compound; case; method; remark; activation barrier from the adsorbed reactant [eV]; reverse activation barrier from the separately adsorbed products [eV]; energy of the transition state relative to the gas-phase reactant [eV]
the reaction CH3OH* → CH3* + OH* on Ru(0001) precovered with 1.3 (EtCp) per nm²; 1.59 nm² cell; optB88-vdW//rev-vdW-DF2; "the same calculation in rev-vdW-DF2 missed its lab check on clean surfaces' barriers; only an estimate, as no saddle converged"; 1.40; 2.17; 0.71